diamond cubic Si, antimony substitutional adjacent to a zinc substitutional, charge 0, spin 1/2, about Cs symmetry, nucleus: Si with 4 Si at 2.36 to 2.37 Å, 2.36 Å from the atom with the most spin, mean of 2 alike by DD-PBE0 on HSE06 geometries (remark: probably depends on the cell's size) -> net spin on the atom (in its Voronoi cell) 0.033 electrons